1. Nb2Mo3S7Se3 (space group Cm): r2SCAN+D3(BJ) N(E) within ~0.4 eV of EF 0.238 states/eV per atom
2. MgNi2Si2, film with its surfaces parallel to the (100) planes, slab thickness of about 11 Å, surface indexed in the ordered cell: HSE06 hybrid DFT electron work function 4.63 eV
3. Cd2HgZnSe4 (space group Amm2, No. 38), neutral Se vacancy (V_Se) (next to 2 Cd and 2 Zn), 32-atom cell, μi = μi(pure element): HSE06 hybrid DFT (remark: doubtful: it includes the strain energy of another functional's geometry) formation energy E_f 3.14 eV
4. InAl3As3Sb(11-20) (space group R3m, No. 160), 10.4 Å thick layer: r2SCAN meta-GGA ionization potential (IP) 5.22 eV